When a substitutional Bi impurity at the Se site (Bi_Se) (site 2 of 3) in orthorhombic Cd2SeTe (Pmm2) (substituted fraction x = 1/6) is calculated with DFT (PBEsol), the calculated E_LUMO − E_HOMO is 0.000 eV.